Calculated properties

* Fe4CoSi (space group P4/mmm), (110) surface, 7.9 Å film: PBEsol density of states within about 0.2 eV of the Fermi level 0.774 states/eV per atom, spin polarisation near the Fermi level -26.76 %, largest spin moment on one atom 2.798 μB
* WSTe (001) (space group F-43m), 15.2 Å thick: r2SCAN density of states within about 0.2 eV of the Fermi level 0.667 states/eV per atom
* ZrTaRu, (110) film, about 11 Å thick, with Rh for the outermost Ru: LDA density of states within about 0.2 eV of the Fermi level 0.871 states/eV per atom
* CrW (001) (space group Imma), 12.8 Å thick: HISS+SOC density of states within about 0.2 eV of the Fermi level 0.447 states/eV per atom
* AlB2-type TaB2 (space group P6/mmm): HSE06 density of states within about 0.2 eV of the Fermi level 0.296 states/eV per atom, mean Fermi velocity 10.04 10⁵ m/s
* CaGa4 (space group I4/mmm), (100) surface, 6.5 Å film: r2SCAN+D3(BJ)-ATM density of states within about 0.2 eV of the Fermi level 0.477 states/eV per atom
* RuRh2Pt (space group I4/mmm), (100) surface, 9.5 Å film: HISS+SOC density of states within about 0.2 eV of the Fermi level 0.840 states/eV per atom
* AlCu5Pt6 (010) (space group Cmmm), 17.6 Å thick: r2SCAN+SOC density of states within about 0.2 eV of the Fermi level 0.519 states/eV per atom
* NiAuIn4 (space group P4/mmm), (101) surface, 14.6 Å film: HSE12 density of states within about 0.2 eV of the Fermi level 0.348 states/eV per atom
* MoWNb2 (110) (space group Fm-3m), 4.5 Å thick: r2SCAN density of states within about 0.2 eV of the Fermi level 1.428 states/eV per atom
* AlCo2Si (110) (space group Fm-3m), 3.9 Å thick: r2SCAN density of states within about 0.2 eV of the Fermi level 0.384 states/eV per atom, spin polarisation near the Fermi level -17.62 %, largest spin moment on one atom 1.124 μB
* Ga2Ni2Ca (100) (space group P4/nmm), 4.1 Å thick: WC (remark: doubtful) density of states within about 0.2 eV of the Fermi level 0.411 states/eV per atom
* Pt4Rh (10-11) (space group R-3m), 4.8 Å thick: r2SCAN+rVV10+SOC density of states within about 0.2 eV of the Fermi level 1.536 states/eV per atom
* In6YLa5 (001) (space group Immm), 8.2 Å thick: HSE06 density of states within about 0.2 eV of the Fermi level 0.890 states/eV per atom
* Al5Ag2Ni (11-20) (space group R3m), 7.1 Å thick: HSE12 (remark: doubtful: the cells may differ in a second way, such as a distortion that only some of them made, so their differences needn't come from the stated change) density of states within about 0.2 eV of the Fermi level 0.358 states/eV per atom
* Sn3RuY (100) (space group I4mm), 4.7 Å thick: r2SCAN (remark: doubtful: the cells may differ in a second way, such as a distortion that only some of them made, so their differences needn't come from the stated change) density of states within about 0.2 eV of the Fermi level 0.542 states/eV per atom